Computed values

Within DD-PBE0 on HSE06 geometries, B on N's site next to O on N's site in h-BN (space group P63/mmc) (at the measured lattice, charge 0, spin 1/2, about C1 symmetry) is found to have a total boron spin population of 0.83 electrons, a total nitrogen spin population of 0.16 electrons and a total oxygen spin population of 0.01 electrons.